Calculated properties

| Crystal | Case | Method | Remark | Result |
|---|---|---|---|---|
| normal-density amorphous SiO₂ generated by bond switching | reaction Si-O + HF → Si-F + H-O of one molecule with one Si-O bond, at one 1.62 Å bond picked as typical, with the attacked Si bonded to 4 O, and the leaving O to 2 Si at an angle of 157° to the bond | r2SCAN+rVV10 | barely checked against measurements; the glass is a bond-switching model; probably about 0.2 eV too low, to judge by coupled cluster on molecules | transition-state energy relative to the gas-phase molecule and pristine glass 1.19 eV; activation barrier ΔE‡ referenced to the molecule's most stable precursor state at the bond 1.58 eV |
| bare Ru(0001) | reaction HfCp(NMe2)3 → C11H22HfN3* + H* (by C-H scission; HfCp(NMe2)3 = (cyclopentadienyl)tris(dimethylamido)hafnium) at a full inhibitor layer of CF3COOH (bound by CF3COOH → C2O2F3* + ½ H2; 6.3 per nm²), 1.57 nm² cell | r2SCAN+rVV10 | not checked against measurements; from a constrained structure, not a true saddle; the inhibitors move aside, over an unknown barrier | saddle-point energy relative to the isolated reactants 3.99 eV; ΔETS, inhibited minus uninhibited surface, each at its best site 7.05 eV |